Simulation summary

formula  method  states at Fermi level with spin-orbit coupling [per eV per atom]  cohesive energy with spin-orbit coupling [eV/atom]
C36 Fe₂Hf  r2SCAN  0.52  5.33